First-principles data

Q: What does DFT-PBE give for W3MoO12 (space group Pmm2) (-0.8% biaxial strain in the (001) plane)?
A: The d<sub>max</sub> from W to its first coordination shell is 1.904 angstrom and the out-of-plane strain ε<sub>⊥</sub> for the (001) orientation is 1.010 %.

Task: estimate the DFT-r2SCAN result for HfWO4 (space group P21) (+2.4% uniaxial strain along [100]).
Answer: d<sub>max</sub> from W to its first coordination shell 2.159 angstrom and mean lateral strain ε<sub>lat</sub> -0.678 %

Q: What does DFT-PBE give for TaW<sub>3</sub> (space group Ama2, orthorhombic) (+2.25% uniaxial strain along [001])?
A: The d<sub>max</sub> from W to its first coordination shell is 3.226 angstrom and the mean lateral strain ε<sub>lat</sub> is -0.781 %.

Q: What does PBE+D3(BJ) give for W4S5Te3 (space group Cm) (-2.4% biaxial strain in the (100) plane)?
A: The d<sub>max</sub> from W to its first coordination shell is 2.723 angstrom and the out-of-plane strain ε<sub>⊥</sub> for the (100) orientation is 0.994 %.

Q: What does DFT-PBEsol give for W<sub>2</sub>Nb<sub>3</sub> (space group Fmmm, orthorhombic) (+2% biaxial strain in the (001) plane)?
A: The d<sub>max</sub> from W to its first coordination shell is 3.268 angstrom and the out-of-plane strain ε<sub>⊥</sub> for the (001) orientation is -2.192 %.

Task: estimate the r2SCAN+D3(BJ) result for WMo<sub>3</sub>S<sub>4</sub>Te<sub>4</sub> (space group Pm, monoclinic) (+0.5% biaxial strain in the (001) plane).
Answer: d<sub>max</sub> from W to its first coordination shell 2.835 angstrom and out-of-plane strain ε<sub>⊥</sub> for the (001) orientation -0.545 %

Task: estimate the DFT-PBEsol result for W<sub>3</sub>Mo<sub>5</sub>N<sub>8</sub> (space group Cm, monoclinic) (-2% biaxial strain in the (001) plane).
Answer: d<sub>max</sub> from W to its first coordination shell 2.181 angstrom and out-of-plane strain ε<sub>⊥</sub> for the (001) orientation 1.230 %

Q: What does DFT-PBEsol give for VW<sub>4</sub>Ge<sub>3</sub>Si<sub>7</sub> (space group Cm, monoclinic) (-2.4% biaxial strain in the (100) plane)?
A: The d<sub>max</sub> from W to its first coordination shell is 2.799 angstrom and the out-of-plane strain ε<sub>⊥</sub> for the (100) orientation is 0.921 %.

Task: estimate the DFT-r2SCAN result for WTiSi2 (space group Pmc21) (+0.75% uniaxial strain along [010]).
Answer: d<sub>max</sub> from W to its first coordination shell 2.609 angstrom and mean lateral strain ε<sub>lat</sub> -0.222 %

Q: What does DFT-PBEsol give for W2MoO9 (space group Cmmm) (+3% biaxial strain in the (001) plane)?
A: The d<sub>max</sub> from W to its first coordination shell is 1.951 angstrom and the out-of-plane strain ε<sub>⊥</sub> for the (001) orientation is -0.333 %.

Task: estimate the DFT-PBE result for WTiO<sub>4</sub> (space group Cmmm, orthorhombic) (+4.5% uniaxial strain along [100]).
Answer: d<sub>max</sub> from W to its first coordination shell 2.026 angstrom and mean lateral strain ε<sub>lat</sub> -0.783 %

Q: What does DFT-r2SCAN give for VWC<sub>2</sub> (space group Pmm2, orthorhombic) (-4.5% biaxial strain in the (001) plane)?
A: The d<sub>max</sub> from W to its first coordination shell is 2.156 angstrom and the out-of-plane strain ε<sub>⊥</sub> for the (001) orientation is 3.007 %.

Q: What does rev-vdW-DF2 give for WMoTe<sub>4</sub> (space group Cm, monoclinic) (+1.6% uniaxial strain along [010])?
A: The d<sub>max</sub> from W to its first coordination shell is 2.745 angstrom and the mean lateral strain ε<sub>lat</sub> is -0.415 %.

Q: What does DFT-PBEsol give for TiW4 (space group Fmmm)?
A: The d<sub>max</sub> from W to its first coordination shell is 2.737 angstrom.

Task: estimate the DFT-PBEsol result for WNb<sub>6</sub> (space group Fmmm, orthorhombic) (-1.2% uniaxial strain along [100]).
Answer: d<sub>max</sub> from W to its first coordination shell 2.793 angstrom and mean lateral strain ε<sub>lat</sub> 0.438 %

Task: estimate the r2SCAN+D3(BJ) result for W<sub>5</sub>S<sub>6</sub>Se<sub>4</sub> (space group Cm, monoclinic) (-0.8% biaxial strain in the (001) plane).
Answer: d<sub>max</sub> from W to its first coordination shell 2.538 angstrom and out-of-plane strain ε<sub>⊥</sub> for the (001) orientation 0.649 %

Q: What does PBE+D3(BJ) give for WMoS<sub>2</sub>Te<sub>2</sub> (space group Pm, monoclinic) (-1.6% uniaxial strain along [010])?
A: The d<sub>max</sub> from W to its first coordination shell is 2.936 angstrom and the mean lateral strain ε<sub>lat</sub> is 0.556 %.

Q: What does r2SCAN+D3(BJ) give for WNb2ReS8 (space group Pmm2) (-3% biaxial strain in the (001) plane)?
A: The d<sub>max</sub> from W to its first coordination shell is 2.408 angstrom and the out-of-plane strain ε<sub>⊥</sub> for the (001) orientation is 0.914 %.

Task: estimate the rev-vdW-DF2 result for WMo<sub>3</sub>Te<sub>8</sub> (space group Imm2, orthorhombic) (+1.2% uniaxial strain along [001]).
Answer: d<sub>max</sub> from W to its first coordination shell 2.742 angstrom and mean lateral strain ε<sub>lat</sub> -0.238 %

Task: estimate the PBE+D3(BJ) result for W<sub>4</sub>Se<sub>5</sub>Te<sub>3</sub> (space group Cm, monoclinic) (+1.6% biaxial strain in the (100) plane).
Answer: d<sub>max</sub> from W to its first coordination shell 2.734 angstrom and out-of-plane strain ε<sub>⊥</sub> for the (100) orientation -0.662 %

Q: What does PBE+D3(BJ) give for W<sub>2</sub>MoReTe<sub>8</sub> (space group Pm, monoclinic) (-0.8% biaxial strain in the (001) plane)?
A: The d<sub>max</sub> from W to its first coordination shell is 2.869 angstrom and the out-of-plane strain ε<sub>⊥</sub> for the (001) orientation is 1.153 %.

Q: What does PBE+D3(BJ) give for WMoS<sub>2</sub>Se<sub>2</sub> (space group Pm, monoclinic) (+1.5% uniaxial strain along [100])?
A: The d<sub>max</sub> from W to its first coordination shell is 2.537 angstrom and the mean lateral strain ε<sub>lat</sub> is -0.319 %.

Task: estimate the DFT-PBEsol result for WMo (space group Cmme) (-1.6% biaxial strain in the (001) plane).
Answer: d<sub>max</sub> from W to its first coordination shell 2.745 angstrom and out-of-plane strain ε<sub>⊥</sub> for the (001) orientation 1.435 %

Q: What does DFT-PBE give for NbWMo<sub>6</sub> (space group Pmmm, orthorhombic)?
A: The d<sub>max</sub> from W to its first coordination shell is 2.757 angstrom.